Calculated properties

We ran r2SCAN on an O atom (bonded to 1 In, 1 Ga and 1 Zn; 2.86 Å from the defect) at interstitial H (charge +1; as a hydroxyl; nearest metals Ga at 2.4 Å, In at 2.7 Å, Zn at 2.9 Å, In at 2.9 Å and Zn at 3.2 Å) in low-density a-InGaZnO4 model with ρ = 4.75 g·cm⁻³ (remark: not checked against measurements; a learned potential made the glass; without the cell's charged background, about 0.2 eV higher per unit of positive charge; with the core hole its sign may differ) and found that its O 1s binding energy shift in the initial-state approximation, relative to the O mean in the pristine film is -0.16 eV and its initial-state oxygen 1s core-electron binding energy minus that of the same atom without the defect is 0.07 eV.